Simulation summary

formula  space group  case  functional  remark  result
Y<sub>3</sub>SnTe<sub>2</sub>  C2/c, no. 15  substitutional phosphorus on the tellurium site (PTe) (site 2 of 2), sublattice concentration 1/12  r2SCAN  -  lattice constant a 7.573 Å; lattice constant b 13.10 Å; lattice constant c 7.566 Å; mean distance from the doped site to its 6 nearest neighbours 2.904 Å; change in volume per atom -1.258 %
Pd<sub>2</sub>AgSn  P4/mmm, no. 123  substitutional zinc on the palladium site (ZnPd), sublattice concentration 1/16  PBEsol  -  lattice constant a 4.185 Å; lattice constant c 3.746 Å; mean distance from the doped site to its 12 nearest neighbours 2.845 Å; change in volume per atom 0.384 %
L10 NiFe  P4/mmm  Re substituting for Ni, 12.5% Re  r2SCAN  doubtful  lattice constant a 2.517 Å; lattice constant c 3.582 Å; mean distance from the doped site to its 12 nearest neighbours 2.550 Å; change in volume per atom 1.660 %
D022 MoNi3  I4/mmm  -  r2SCAN  -  lattice constant a 3.544 Å; lattice constant c 7.359 Å
CsScS<sub>2</sub>  R3m, no. 160  -  HSE06  -  lattice constant a 3.871 Å; lattice constant c 23.96 Å; density 3.878 g/cm³; mean distance to the nearest neighbour 2.822 Å; shortest distance between two atoms 2.627 Å
CaNi<sub>4</sub>O<sub>8</sub>  R-3m, no. 166  substitutional antimony on the nickel site (SbNi) (site 1 of 2), dopant: Sb, 6.25%  PBEsol  -  lattice constant a 5.709 Å; lattice constant c 16.40 Å; mean distance from the doped site to its 6 nearest neighbours 1.993 Å; change in volume per atom 1.104 %
Ti<sub>3</sub>Ni<sub>3</sub>GeSi<sub>2</sub>  -  thin film exposing the (10-10) face, thickness t ≈ 10 Å (ordered-cell indices)  PBEsol  -  lattice constant a 3.683 Å; lattice constant b 6.069 Å; mean distance to the nearest neighbour 2.399 Å; height between the outermost atoms 9.390 Å
AgAl<sub>7</sub>  Fm-3m, no. 225  substitutional cadmium on the silver site (CdAg), sublattice concentration 1/4  r2SCAN  -  lattice constant a 8.048 Å; mean distance from the doped site to its 12 nearest neighbours 2.880 Å; change in volume per atom 1.061 %
VRh2  Pnma  -  r2SCAN  -  lattice constant a 5.177 Å; lattice constant b 4.105 Å; lattice constant c 7.682 Å; density 10.45 g/cm³; mean distance to the nearest neighbour 2.482 Å; shortest distance between two atoms 2.482 Å
TiRuAl2  F-43m  -  r2SCAN  -  lattice constant a 6.117 Å
MgRuGa  -  (100) film, about 10 Å thick (on the ordered crystal's own axes)  PBEsol  -  lattice constant a 3.204 Å; lattice constant b 13.10 Å; mean distance to the nearest neighbour 2.578 Å; height between the outermost atoms 8.699 Å
VMnGaC  P-3m1, no. 164  -  PBEsol  -  lattice constant a 2.883 Å; lattice constant c 12.49 Å
β-copper tetraborate  -  aluminum dopant on a boron site (site 2 of 2), 1 of 16 replaced  r2SCAN  -  lattice constant a 10.97 Å; lattice constant b 6.532 Å; lattice constant c 5.131 Å; mean distance from the doped site to its 4 nearest neighbours 1.702 Å; change in volume per atom 2.903 %
Ta2NbRu4Co5  Pm  -  r2SCAN  -  lattice constant a 5.283 Å; lattice constant b 3.728 Å; lattice constant c 8.352 Å
TaCoTe<sub>5</sub>  Cmcm, no. 63  -  r2SCAN+rVV10  -  lattice constant a 3.635 Å; lattice constant b 13.13 Å; lattice constant c 15.28 Å; density 7.998 g/cm³; mean distance to the nearest neighbour 2.600 Å; mean spacing of the layers 6.565 Å
NaAcFeH<sub>6</sub>  P3m1, no. 156  -  r2SCAN  -  lattice constant a 4.933 Å; lattice constant c 4.455 Å